InGaZnO₄ in a low-density amorphous state at 4.75 g/cm³, In atom (bonded to 5 O at 2.06 to 2.23 Å), defect-free quenched configuration #2 by r2SCAN with semicore states (remark: such values missed their lab check, which had only other elements; a learned potential made the glass) -> quadrupole coupling C_Q of ¹¹⁵In -180 MHz
amorphous multicomponent oxide with In, Ga and Zn cations in a mole ratio of 1:1:2, In atom (bonded to 4 O and 1 H; to 5 O without the defect; 1.77 Å from the defect) at an O vacancy holding two H (charge 0; as two H on metals; the missing O was bonded to 2 In and 2 Zn; nearest metals Zn at 1.8 Å, In at 2.2 Å, In at 2.4 Å, Zn at 3.0 Å and Ga at 3.4 Å) by LAK on r2SCAN geometries (remark: such values missed their lab check, which had only other elements; a learned potential made the glass) -> quadrupole coupling C_Q of ¹¹⁵In 137 MHz
amorphous InGaO_x (In/Ga = 2/1), In atom (with a share of the trapped electrons; neighbours O at 2.09, 2.14, 2.17 and 2.37 Å; nearest metal Ga at 2.91 Å; 1.74 Å from the defect) at an O vacancy (charge 0; the missing O was bonded to 1 In and 2 Ga; nearest metals In at 1.7 Å, Ga at 1.8 Å, Ga at 2.5 Å, Ga at 3.3 Å and In at 3.4 Å) by DFT-r2SCAN (remark: such values missed their lab check, which had only other elements; a learned potential made the glass; includes a lasting rearrangement of the glass) -> quadrupole coupling C_Q of ¹¹⁵In 400 MHz, field-gradient asymmetry η 0.12
amorphous In₂O₃, In atom (bonded to 6 O; 3.93 Å from the defect) at interstitial H (charge +1; as a hydroxyl; nearest metals In at 2.5 Å, In at 2.5 Å, In at 2.6 Å, In at 2.7 Å and In at 2.8 Å) by LAK on r2SCAN geometries (remark: such values missed their lab check, which had only other elements; a learned potential made the glass) -> quadrupole coupling C_Q of ¹¹⁵In -213 MHz
amorphous InZnO_x (In/Zn = 2/1), In atom (bonded to 5 O; 3.50 Å from the defect) (the lower in coupling of 2 such) at interstitial H (charge -1; as H on metal; nearest metals Zn at 1.6 Å, Zn at 1.7 Å, In at 3.0 Å, Zn at 3.3 Å and In at 3.4 Å) by LAK on r2SCAN geometries (remark: such values missed their lab check, which had only other elements; a learned potential made the glass; usually not the lowest form at this charge) -> quadrupole coupling C_Q of ¹¹⁵In 269 MHz
amorphous multicomponent oxide with In, Ga and Zn cations in a mole ratio of 3:1:2, In atom (bonded to 5 O; to 6 O without the defect; 3.65 Å from the defect) at an O vacancy holding two H (charge 0; as two H on metals; the missing O was bonded to 4 In; nearest metals In at 1.9 Å, In at 2.2 Å, In at 2.4 Å, In at 2.4 Å and Ga at 3.4 Å) by LAK on r2SCAN geometries (remark: such values missed their lab check, which had only other elements; a learned potential made the glass) -> quadrupole coupling C_Q of ¹¹⁵In 107 MHz
amorphous multicomponent oxide with In, Ga and Zn cations in a mole ratio of 10:1:1, In atom (with a share of the trapped electrons; neighbours O at 2.07, 2.08 and 2.20 Å; nearest metal Zn at 3.06 Å; 2.7 Å from the defect) at interstitial H (charge -1; as a hydroxyl; nearest metals In at 2.6 Å, In at 2.6 Å, In at 2.6 Å, In at 2.7 Å and In at 3.4 Å) by DFT-r2SCAN (remark: such values missed their lab check, which had only other elements; a learned potential made the glass; it may ionize in a larger cell; metals trap two of the electrons, and in HSE06 such forms are almost never as stable as charge +1) -> quadrupole coupling C_Q of ¹¹⁵In 245 MHz, field-gradient asymmetry η 0.48
amorphous multicomponent oxide with In, Ga and Zn cations in a mole ratio of 2:1:2, In atom (bonded to 5 O and 1 H; to 6 O without the defect; 2.19 Å from the defect) at an O vacancy holding one H (charge -1; as H on metal; the missing O was bonded to 2 In and 2 Zn; nearest metals In at 2.2 Å, In at 2.2 Å, Zn at 2.5 Å, Zn at 2.9 Å and Zn at 3.0 Å) by HSE06 on r2SCAN geometries (remark: such values missed their lab check, which had only other elements; a learned potential made the glass; it may ionize in a larger cell; metals trap two of the electrons, and in HSE06 such forms are almost never as stable as charge +1; includes a lasting rearrangement of the glass) -> quadrupole coupling C_Q of ¹¹⁵In -257 MHz